Simulation summary

Formula  Case  Functional  Remark  Result
AsH3 adsorption complex on Si0.5Ge0.5(100)-(2x1) at an chlorine coverage of one atom per dimer atom  coverage 0.82 per nm², intact  ωB97M-V//r2SCAN+rVV10  not checked against measurements; one random arrangement of the alloy  adsorption energy (negative if bound) -0.17 eV
V_O defect in amorphous Ga-Zn oxide, Ga/Zn = 1/1  32 sampled sites that can trap electrons, Fermi level at the conduction band minimum  HISS  a learned potential made the glass; not checked against measurements  share of sites whose stable charge is 0 94 %; share of sites whose stable charge is +2 6 %
the gas-phase reaction Ni(tfac)2 → Ni(tfac) + tfac  tfac: trifluoroacetylacetonato  PBE0-D3(BJ)  not checked against measurements; a ground state's spin is unsure  bond dissociation enthalpy at 298 K 363.8 kJ/mol; reaction entropy at 298 K and 1 bar 234 J/(mol K)
amorphous InGaZnO4  11 O atoms (those within 4 Å of the defect) at interstitial H (charge -1; as H on metal; nearest metals Zn at 1.8 Å, In at 1.8 Å, In at 2.6 Å, In at 3.2 Å and Ga at 3.3 Å)  DFT (r2SCAN)  not checked against measurements; a learned potential made the glass; usually not the lowest form at this charge; includes a lasting rearrangement of the glass; without the cell's charged background, about 0.2 eV higher per unit of positive charge  mean initial-state O 1s binding-energy shift (relative to the same atoms without the defect) -0.10 eV